Calculated properties

## MoCl5* dissociation to MoCl4* + Cl* on H/Mo(110) with 5.3 H atoms/nm², slab area 1.12 × 10⁻¹⁴ cm² per cell
r2SCAN+rVV10//rev-vdW-DF2 results
remark: the same calculation in rev-vdW-DF2 missed its lab check on clean surfaces' barriers; further bonds break past the saddle
apparent activation energy relative to the gas-phase reactant: -6.91 eV

## surface reaction CH3N(CH3)CHO_ads → CH3N(CH3)CO_ads + H_ads on single-crystal Cu(111)
RPBE//rev-vdW-DF2 results
apparent activation energy relative to the gas-phase reactant: 1.47 eV